{"compound": "Sr₂Pd₅Au₅", "space_group": "Pmmm", "system": "calcium dopant on a strontium site (next to 6 Au and 12 Pd), substituted fraction x = 1/4", "method": "r²SCAN", "substitution energy [eV]": 0.25}
{"compound": "Sr2MgTeO6", "space_group": "C2/m", "system": "Cl substituting for O (5-fold site), 1 in 24", "method": "GGA-PBEsol", "substitution energy [eV]": 3.70}
{"compound": "TiMnGa₄", "space_group": "P4/mmm", "system": "hafnium dopant on a titanium site, substituted fraction x = 1/4", "method": "vdW-DF-C09", "remark": "doubtful: it includes the strain energy of another functional's geometry", "substitution energy [eV]": 0.63}
{"compound": "4Hb-TaSe₂", "system": "tin dopant on a selenium site (site 2 of 2), substituted fraction x = 1/24", "method": "optB88-vdW", "remark": "doubtful: it includes the strain energy of another functional's geometry", "substitution energy [eV]": 2.57}
{"compound": "wurtzite ZnO", "system": "arsenic dopant on a zinc site, substituted fraction x = 1/24", "method": "AM05", "remark": "doubtful: it includes the strain energy of another functional's geometry", "substitution energy [eV]": 2.86}
{"compound": "Nb₃MoAl₂C₂", "space_group": "P3m1", "system": "vanadium dopant on a niobium site (site 1 of 3), substituted fraction x = 1/12", "method": "MACE-MPA-0 (machine-learned potential)", "substitution energy [eV]": 0.18}
{"compound": "ordered Mg₀.₅Cd₀.₅S₀.₇₅Se₀.₂₅", "space_group": "P3m1", "system": "indium dopant on a cadmium site (next to 1 S and 3 Se), substituted fraction x = 1/8", "method": "r²SCAN", "substitution energy [eV]": 1.24}
{"compound": "MnCoPtZn", "space_group": "F4̄3m", "system": "nickel dopant on a cobalt site, substituted fraction x = 1/8", "method": "r²SCAN", "substitution energy [eV]": -0.54}
{"compound": "La2ScRh4Ge3", "space_group": "C222", "system": "Ga substituting for Ge (8-fold site), 1 in 9", "method": "GGA-PBEsol", "substitution energy [eV]": 0.35}
{"compound": "ordered Hf₀.₅Zr₀.₅NiGe₂", "space_group": "P4mm", "system": "platinum dopant on a nickel site, substituted fraction x = 1/8", "method": "LDA", "remark": "doubtful: it includes the strain energy of another functional's geometry", "substitution energy [eV]": -0.04}
{"compound": "LaCu₂Al₃", "space_group": "P6/mmm", "system": "palladium dopant on a copper site, substituted fraction x = 1/18", "method": "r2SCAN-L", "remark": "doubtful: it includes the strain energy of another functional's geometry", "substitution energy [eV]": -1.20}
{"compound": "GeSb₂Te₄", "space_group": "R3m", "system": "iron dopant on a germanium site, substituted fraction x = 1/4", "method": "rev-vdW-DF2", "substitution energy [eV]": 1.24}
{"compound": "CaPd2Sb", "space_group": "Pnma", "system": "Sr substituting for Ca, 1 in 8", "method": "SevenNet-l3i5 (machine-learned potential)", "substitution energy [eV]": 0.04}
{"compound": "Ba₂IrNiO₆", "space_group": "Fm3̄m", "system": "cobalt dopant on a nickel site, substituted fraction x = 1/4", "method": "GGA-PBEsol", "remark": "doubtful: two programs disagree under PBEsol", "substitution energy [eV]": -0.56}
{"compound": "MnN", "space_group": "I4/mmm", "system": "phosphorus dopant on a nitrogen site, substituted fraction x = 1/16", "method": "GGA-PBEsol", "substitution energy [eV]": 2.53}
{"compound": "SrPt₂GaAl", "space_group": "I4̄m2", "system": "copper dopant on a platinum site, substituted fraction x = 1/10", "method": "SevenNet-l3i5 (machine-learned potential)", "substitution energy [eV]": 1.67}
{"compound": "LaAgO", "space_group": "P4/nmm", "system": "manganese dopant on a silver site, substituted fraction x = 1/8", "method": "HSE", "remark": "doubtful: it includes the strain energy of another functional's geometry", "substitution energy [eV]": 0.84}
{"compound": "SnGe₂Se₂Te", "space_group": "P3m1", "system": "bismuth dopant on a germanium site (site 2 of 4), substituted fraction x = 1/12", "method": "GGA-PBEsol", "substitution energy [eV]": 0.35}
{"compound": "Ca₂AgZn₂P₃", "space_group": "P6₃/mmc", "system": "sulfur dopant on a phosphorus site (4-fold site), substituted fraction x = 1/18", "method": "PET-OMat-S+D3(BJ) (machine-learned potential)", "substitution energy [eV]": -0.56}
{"compound": "W3MoS7Se", "space_group": "Pm", "system": "P substituting for S (site 6 of 7), 1 in 28", "method": "rVV10", "substitution energy [eV]": 1.78}
{"compound": "ordered Cd₀.₆Hg₀.₄S₀.₂Te₀.₈", "space_group": "P1", "system": "zinc dopant on a cadmium site (next to 4 Te), substituted fraction x = 1/9", "method": "SevenNet-l3i5 (machine-learned potential)", "substitution energy [eV]": -0.03}
{"compound": "ordered In₀.₂₅Al₀.₇₅P₀.₅As₀.₅", "space_group": "P3m1", "system": "selenium dopant on a phosphorus site (next to 1 Al and 3 In), substituted fraction x = 1/18", "method": "LDA", "remark": "doubtful: it includes the strain energy of another functional's geometry", "substitution energy [eV]": 0.43}
{"compound": "Hf2Si", "space_group": "I4/mcm", "system": "Ta substituting for Hf, 1 in 16", "method": "rev-vdW-DF2", "remark": "doubtful: it includes the strain energy of another functional's geometry", "substitution energy [eV]": 0.26}
{"compound": "zinc blende InAs", "system": "sulfur dopant on an arsenic site, substituted fraction x = 1/16", "method": "LDA", "remark": "doubtful: it includes the strain energy of another functional's geometry", "substitution energy [eV]": -0.43}
{"compound": "ordered Cd₀.₅Hg₀.₂₅Zn₀.₂₅Se", "space_group": "Amm2", "system": "indium dopant on a cadmium site, substituted fraction x = 1/8", "method": "rev-vdW-DF2", "remark": "doubtful: it includes the strain energy of another functional's geometry", "substitution energy [eV]": 0.51}
{"compound": "Cr₂GaC MAX phase", "system": "zirconium dopant on a gallium site, substituted fraction x = 1/8", "method": "r²SCAN", "substitution energy [eV]": -0.25}
{"compound": "Y₃WO₇", "space_group": "C222₁", "system": "nitrogen dopant on an oxygen site (site 2 of 5), substituted fraction x = 1/28", "method": "HSE", "remark": "doubtful: it includes the strain energy of another functional's geometry", "substitution energy [eV]": 1.63}
{"compound": "purple plague (AuAl₂)", "system": "nickel dopant on a gold site, substituted fraction x = 1/8", "method": "WC", "remark": "doubtful: it includes the strain energy of another functional's geometry", "substitution energy [eV]": 0.01}
{"compound": "Mn₂CoAl", "space_group": "F4̄3m", "system": "lithium dopant on a manganese site (next to 4 Co and 4 Mn), substituted fraction x = 1/16", "method": "MACE-MPA-0+D3(BJ) (machine-learned potential)", "substitution energy [eV]": 0.86}
{"compound": "Ti4SiC2S", "space_group": "P-6m2", "system": "P substituting for C, 1 in 8", "method": "HSE", "substitution energy [eV]": 1.19}
{"compound": "ordered InP₀.₇₅Sb₀.₂₅", "space_group": "Pmm2", "system": "lead dopant on an indium site (next to 2 P and 2 Sb), substituted fraction x = 1/16", "method": "LDA", "remark": "doubtful: it includes the strain energy of another functional's geometry", "substitution energy [eV]": 1.24}
{"compound": "RhSn₂", "space_group": "I4/mcm", "system": "scandium dopant on a tin site, substituted fraction x = 1/16", "method": "r²SCAN", "substitution energy [eV]": -1.61}